Computed values

## C15 LaRu2 [No. 227], Pt on the Ru site (Pt_Ru), 1 out of 16
r²SCAN results
remark: doubtful: it includes the strain energy of another functional's geometry
energy of substitution: -2.0 eV

## hexagonal rubidium antimonide [No. 194], Se on the Sb site (Se_Sb), 1 out of 6
PET-OMat-S (machine-learned potential) results
energy of substitution: -1.3 eV

## N3Nb2Ta [No. 155], C on the N site (C_N), -1% biaxial strain in the (0001) plane, 1/12 doping
PBE results
remark: doubtful: it includes the strain energy of another functional's geometry
energy of substitution: 1.6 eV

## C3HfNbTa [No. 156], Lu on the Hf site (Lu_Hf), 1 out of 4
PET-OMAD-S (machine-learned potential) results
energy of substitution: 1.1 eV

## cubic rubidium cadmium fluoride, Ba on the Rb site (Ba_Rb), 1 out of 8
r2SCAN+rVV10 results
remark: doubtful: it includes the strain energy of another functional's geometry
energy of substitution: -1.1 eV

## InGaN2 [P3m1], O substituting for N (next to 1 Ga and 3 In), under +0.75% of biaxial strain in the (0001) plane (on the ordered crystal's own axes), 1 in 18
MACE-MPA-0 (machine-learned potential) results
energy of substitution: -2.8 eV

## stishovite (SiO2) [P42/mnm], Al substituting for Si, 1 in 8
r2SCAN+D3(BJ)-ATM results
energy of substitution: 1.2 eV

## lithium chloride [No. 166], Pb on the Li site (Pb_Li), +1% biaxial strain in the (111) plane, 1/16 doping
MACE-MPA-0 (machine-learned potential) results
energy of substitution: 3.2 eV